First-principles data

With r²SCAN, we obtain for Ba2AgZn3Al4 (No. 115) an energy width ΔE of the hyperbolic window of 0.00 eV and an average imaginary part of the interband relative permittivity (800–2500 nm) of 26. With r2SCAN+rVV10, we obtain for LaScSb (No. 129) a DOS at the Fermi level (SOC included) of 0.60 per eV per atom. Calculations on C12H14N4S2 (No. 2) with r2SCAN+rVV10 yield a zz component of the S electric-field-gradient tensor in its principal axis system of -21.0 ×10²¹ V/m², a quadrupole asymmetry parameter for sulfur of 0.87, a S quadrupolar coupling magnitude of 35.2 MHz and a frequency of the uppermost S NQR line of 19.7 MHz. With r2SCAN+rVV10, we obtain for Cs2NaLuAt6 (No. 225) a Bader partial charge averaged over Cs sites of 0.85 e, a Bader partial charge averaged over Na sites of 0.85 e, a Bader partial charge averaged over Lu sites of 1.85 e and a Bader partial charge averaged over At sites of -0.73 e. With r²SCAN, we obtain for Zr8Pd3Au (No. 123) a position of the reflectivity dip of 480 nm and a reflectivity at the dip wavelength of 58 %. Calculations on B6As (No. 166) with r²SCAN yield an energy separation between the two highest valence bands of 0.00 eV. Calculations on SrW2O6 (No. 12) with r2SCAN+U yield an electron DOS effective mass of 5.2 m₀, a 300 K effective density of conduction-band states NC of 3e+20 cm⁻³, a spacing of the two lowest conduction bands in the spin channel of the CBM of 0.37 eV, a separation between Ec↑ and Ec↓ of 0.64 eV, an effective hole mass of 4.5 m₀ and a hole DOS effective mass of 5.3 m₀. With r²SCAN, we obtain for YMn2P2 (I4/mmm) a volume-normalised absorption cross-section of a small spherical particle in water over 400–700 nm of 16 μm²/μm³ and a volume-normalised absorption cross-section of a small spherical particle in water over 700–1350 nm of 5.5 μm²/μm³. With r²SCAN, we obtain for Mo2N (P63/mmc) an ε′(633 nm) of 8.8 and an imaginary relative permittivity (2nk) at 633 nm of 21. Calculations on C16H6S6 (No. 15) with r2SCAN+rVV10 yield an energy separation between the two highest valence bands of 0.00 eV. With r²SCAN, we obtain for Rh3Zn2Ge (Cmmm) a volume-normalised absorption cross-section of a small spherical particle in water over 400–700 nm of 15 μm²/μm³ and a volume-normalised absorption cross-section of a small spherical particle in water over 700–1350 nm of 6.4 μm²/μm³. Calculations on CuCo4FeSe8 (F-43m) with r²SCAN yield an elastic stiffness constant C11 of 151 GPa, an elastic stiffness constant C12 of 66.8 GPa and an elastic stiffness constant C44 of 48.7 GPa. Calculations on Ca2Au4Zn3 (No. 64) with r²SCAN yield a maximum ρλ over the transport axes of 26.0 ×10⁻¹⁶ Ω m². Calculations on NiZrTeO6 (No. 163) with r2SCAN+U yield a shear modulus of 60.4 GPa, a Young's modulus E of 158 GPa, a Poisson coefficient of 0.31, a volumetric mass density of 5.87 g/cm³, a bulk modulus B of 130 GPa and a universal anisotropy factor AU of 0.61. With HSE, we obtain for Fe2OF3 (Amm2) a calculated electronic band gap of 1.33 eV. With r²SCAN, we obtain for MnPt2Cu6 (C2/m) a DOS at the Fermi level (SOC included) of 0.33 per eV per atom and a cohesion energy calculated with SO coupling of 4.29 eV per atom.